When a two-dimensional crystal of CdSn3O4 (uniaxial strain εyy = -1%, y in-plane and ⊥ shortest lattice vector) is calculated with PBEsol, the average nearest-neighbour interatomic distance is 2.203 angstrom, the out-of-plane distance between the outermost atoms is 2.263 angstrom, the smallest first-neighbour distance of cadmium is 2.185 angstrom, the maximum first-shell bond length around cadmium is 2.185 angstrom and the in-plane strain perpendicular to the loading direction is 0.008 %.

We ran PBEsol on HfV3Si8 (space group Amm2, orthorhombic) (+1.5% axial strain along [001] at fixed cross-section) and found that its average nearest-neighbour interatomic distance is 2.466 angstrom, its smallest first-neighbour distance of hafnium is 2.643 angstrom and its maximum first-shell bond length around hafnium is 2.850 angstrom.

When a sheet of MoSSe (+1% biaxial strain in its plane) is calculated with PBE, the average nearest-neighbour interatomic distance is 2.465 angstrom, the out-of-plane distance between the outermost atoms is 3.210 angstrom, the smallest first-neighbour distance of sulfur is 2.427 angstrom and the maximum first-shell bond length around sulfur is 2.427 angstrom.

When Pb2ScNbO6 (space group P4/mmm) (on the lattice of Ca2ScNbO6) is calculated with PBEsol, the average nearest-neighbour interatomic distance is 2.112 angstrom and the average of the 4 shortest interatomic distances from the Pb site is 2.673 angstrom.

We ran PBE+D3(BJ) on BiSb3Se2Te3S (space group Cm, monoclinic) (+2.4% shear, axes [010] and [100]) and found that its average nearest-neighbour interatomic distance is 2.864 angstrom, its smallest first-neighbour distance of selenium is 2.750 angstrom and its maximum first-shell bond length around selenium is 2.891 angstrom.

When Lu2ScNb (space group Pmm2, orthorhombic) (in the Y2ScNb lattice) is calculated with LDA, the average nearest-neighbour interatomic distance is 3.157 angstrom and the average of the 12 shortest interatomic distances from the Lu site is 3.227 angstrom.

We ran PBEsol on Ga4PSb3 (space group Pmm2, orthorhombic) (in the In4PSb3 lattice) and found that its average nearest-neighbour interatomic distance is 2.672 angstrom and its average of the 4 shortest interatomic distances from the Ga site is 2.756 angstrom.

When Ga3AlP4 (space group Amm2, orthorhombic) (biaxially strained by +1.5% in the (001) plane, cell otherwise fixed) is calculated with PBEsol, the average nearest-neighbour interatomic distance is 2.380 angstrom, the smallest first-neighbour distance of aluminum is 2.381 angstrom and the maximum first-shell bond length around aluminum is 2.384 angstrom.

We ran r2SCAN on HfWC2 (space group Pmm2, orthorhombic) (in the TaWC2 lattice) and found that its average nearest-neighbour interatomic distance is 2.188 angstrom and its average of the 6 shortest interatomic distances from the Hf site is 2.292 angstrom.

When a sheet of WRe2S3Se3 (+2% biaxial strain in its plane) is calculated with PBEsol, the average nearest-neighbour interatomic distance is 2.426 angstrom, the out-of-plane distance between the outermost atoms is 3.370 angstrom, the smallest first-neighbour distance of tungsten is 2.416 angstrom and the maximum first-shell bond length around tungsten is 2.557 angstrom.

When Li2PdIn (space group F-43m, cubic) (+2.25% axial strain along [111] at fixed cross-section) is calculated with PBEsol, the average nearest-neighbour interatomic distance is 2.734 angstrom, the smallest first-neighbour distance of palladium is 2.731 angstrom and the maximum first-shell bond length around palladium is 2.809 angstrom.

When a two-dimensional crystal of VTe2 (vanadium(IV) telluride) (+2.25% in-plane uniaxial strain perpendicular to the shortest lattice vector, other dimensions fixed) is calculated with PBE, the average nearest-neighbour interatomic distance is 2.710 angstrom, the out-of-plane distance between the outermost atoms is 3.433 angstrom, the smallest first-neighbour distance of tellurium is 2.710 angstrom and the maximum first-shell bond length around tellurium is 2.727 angstrom.